DFT results

Compound & Space group & Functional & Enthalpy of mixing ΔH$_{mix}$ from the I$\bar{4}$2m end members CuInSe$_2$ and CuGaSe$_2$ [meV atom⁻¹] \\
\hline
ordered CuIn$_{0.5}$Ga$_{0.5}$Se$_2$ & #82 & OFR2 & -4.385 \\